cyclo[C(C)CCCHCHCH]* on Ru(10-15) by rev-vdW-DF2 => shortest interfacial C–Ru bond, adsorbate C to surface Ru 2.01 angstrom, max. C-C bond length (adsorbate) 1.46 angstrom